First-principles data

When Cs2YbBrCl3 (I4mm) is calculated with r2SCAN+rVV10 shifted to the HSE06 gap, the refractive index at long wavelengths is 1.66, the electronic permittivity is 2.75, the refractive index at 589 nm is 1.69, the birefringence at long wavelengths is 0.010, the birefringence at 589 nm is 0.018 and the Abbe number is 22.
We ran r2SCAN shifted to the HSE06 gap on Cs4NpF10 (I4/m) and found that its refractive index at long wavelengths is 1.65, its electronic permittivity is 2.71, its refractive index at 589 nm is 1.42, its birefringence at long wavelengths is 0.057, its birefringence at 589 nm is 0.205 and its onset of direct absorption at 1 per μm is 1.70 eV.
When CsScUSe5 (Cmcm) is calculated with r2SCAN+rVV10 shifted to the HSE06 gap, the refractive index at long wavelengths is 2.48, the electronic permittivity is 6.15, the refractive index at 589 nm is 2.71, the birefringence at long wavelengths is 0.161, the birefringence at 589 nm is 0.252 and the onset of direct absorption at 1 per μm is 2.21 eV.
When Cs2Y2NpS6 (C2/m) is calculated with r2SCAN+rVV10 shifted to the HSE06 gap, the refractive index at long wavelengths is 2.07, the electronic permittivity is 4.29, the refractive index at 589 nm is 2.15, the birefringence at long wavelengths is 0.117, the birefringence at 589 nm is 0.144 and the Abbe number is 18.
We ran r2SCAN shifted to the HSE06 gap on BaSr3Ti4O12 (I4mm) and found that its refractive index at long wavelengths is 2.22, its electronic permittivity is 4.93, its refractive index at 589 nm is 2.30, its birefringence at long wavelengths is 0.025, its birefringence at 589 nm is 0.037 and its Abbe number is 20.
When C10H16N4Se3 (P2_1) is calculated with r2SCAN+rVV10 shifted to the HSE06 gap, the refractive index at long wavelengths is 1.89, the electronic permittivity is 3.58, the refractive index at 589 nm is 1.97, the birefringence at long wavelengths is 0.311, the birefringence at 589 nm is 0.364 and the Abbe number is 14.
When MnS2 (P6_3mc) is calculated with r2SCAN+rVV10 shifted to the HSE06 gap, the refractive index at long wavelengths is 3.77, the electronic permittivity is 14.2, the refractive index at 589 nm is 4.09, the birefringence at long wavelengths is 0.967, the birefringence at 589 nm is 0.552 and the onset of direct absorption at 1 per μm is 1.14 eV. Measurements on MnS2 (hauerite, Pa-3) find a refractive index of 2.69 (at 671 nm). Measurements on MnS2 (hauerite, pyrite type, Pa-3) find an electronic permittivity of 6.139 (infrared spectrum).
We ran r2SCAN shifted to the HSE06 gap on Ca7H12Br2 (P-6) and found that its refractive index at long wavelengths is 1.97, its electronic permittivity is 3.88, its refractive index at 589 nm is 2.03, its birefringence at long wavelengths is 0.021, its birefringence at 589 nm is 0.028 and its Abbe number is 22.
When NaCrGe2Cl8 (P-1) is calculated with r2SCAN+U+rVV10 shifted to the HSE06 gap, the refractive index at long wavelengths is 2.01, the electronic permittivity is 4.03, the refractive index at 589 nm is 2.10, the birefringence at long wavelengths is 0.126, the birefringence at 589 nm is 0.185 and the Abbe number is 12.
We ran r2SCAN+rVV10 shifted to the HSE06 gap on Rb3Tm2SbTe6 (C2/m) and found that its refractive index at long wavelengths is 2.75, its electronic permittivity is 7.58, its refractive index at 589 nm is 3.24, its birefringence at long wavelengths is 0.262, its birefringence at 589 nm is 0.534 and its onset of direct absorption at 1 per μm is 2.62 eV.
We ran r2SCAN shifted to the HSE06 gap on Li2AgRhF8 (Cmmm) and found that its refractive index at long wavelengths is 1.81, its electronic permittivity is 3.29, its refractive index at 589 nm is 2.09, its birefringence at long wavelengths is 0.345, its birefringence at 589 nm is 0.637 and its onset of direct absorption at 1 per μm is 2.07 eV.
We ran r2SCAN shifted to the HSE06 gap on SnAs2O4 (P2_1/c) and found that its refractive index at long wavelengths is 2.04, its electronic permittivity is 4.18, its refractive index at 589 nm is 2.12, its birefringence at long wavelengths is 0.061, its birefringence at 589 nm is 0.075 and its Abbe number is 19.
When ZnNpBr6 (P-31m) is calculated with r2SCAN+rVV10 shifted to the HSE06 gap, the refractive index at long wavelengths is 1.97, the electronic permittivity is 3.87, the refractive index at 589 nm is 2.03, the birefringence at long wavelengths is 0.090, the birefringence at 589 nm is 0.099 and the Abbe number is 19.
We ran r2SCAN+U shifted to the HSE06 gap on SrNiF5 (P2_1/c) and found that its refractive index at long wavelengths is 1.62, its electronic permittivity is 2.64, its refractive index at 589 nm is 1.65, its birefringence at long wavelengths is 0.111, its birefringence at 589 nm is 0.123 and its Abbe number is 29.
We ran r2SCAN+rVV10 shifted to the HSE06 gap on AuGaTe (P21/c) and found that its refractive index at long wavelengths is 4.26, its electronic permittivity is 18.1, its refractive index at 589 nm is 5.20, its birefringence at long wavelengths is 1.527, its birefringence at 589 nm is 1.932 and its onset of direct absorption at 1 per μm is 0.88 eV.
We ran r2SCAN shifted to the HSE06 gap on Ba3WO6 (R-3) and found that its refractive index at long wavelengths is 1.97, its electronic permittivity is 3.87, its refractive index at 589 nm is 2.02, its birefringence at long wavelengths is 0.021, its birefringence at 589 nm is 0.022 and its Abbe number is 27.